Simulation summary

Pt$_{4}$Pd$_{3}$Al (I4/mmm); HSE06 hybrid DFT (remark: without LO-TO splitting); top zone-centre optical mode: 258 1/cm
Sr$_{2}$Ge$_{3}$Al (P$\bar{6}$m2); HISS; calculated energy band gap: 0.0 eV
rhombohedral KNbO$_{3}$, ε_[1$\bar{1}$00] = -1.5%, uniaxial; HSE06 hybrid DFT; calculated energy band gap: 3.5 eV
HfRu2Si2 (I4/mmm); DFT (PBEsol); c$_{33}$: 337.6 GPa; c$_{44}$: 69.11 GPa; polarization-averaged intraband plasma energy: 5.094 eV; intraband plasma frequency ω$_{p}$ (E ∥ ab): 4.554 eV; bare c-axis plasma frequency ω$_{p}$,c: 6.030 eV; ρ × λ (directional average): 13.32 10⁻¹⁶ Ω m²